Computed values

hydrogen interstitial at the coincident-site interface joining RhAl(110) to the O-terminated α-quartz-type SiO2(0001) face, one impurity atom per 1.25 nm², near-coincidence match of 10:6 surface cells, in-plane rotation 0°, misfit accommodated by straining SiO2 0.9% and -1.1%; DFT-r2SCAN (remark: not checked against measurements; an idealized interface, with no sites tried inside the SiO2; the partner has distorted; the conductor would break within itself first; the fracture surfaces are metastable; the bare oxygen-rich face may have a lower form); bulk-to-free-surface segregation energy of an interstitial solute, bulk RhAl to RhAl fracture surface (negative ⇒ segregation favoured) -2.18 eV